A C atom (in C4H10NSi; bonded to 2 H, N and C; one of 2 alike) of reacted SiH3(NEt2) (split into C4H10NSi (on Ir) and 3 × H (on Ir)) on bare Ir(111) (coverage 0.98 per nm²) was studied in r²SCAN ΔSCF on r²SCAN+rVV10 geometries (remark: not checked against measurements; other products may be lower), where its initial-state part of the C 1s shift (relative to C bonded to 2 H, N and C in gaseous SiH3(NEt2), after adding the adsorbate-free surface's work function) equals 1.36 eV.